Simulation summary

* tetragonal CsRu₂Se₂ in I4/mmm: PBE magnetic moment per atom 0.00 μB/atom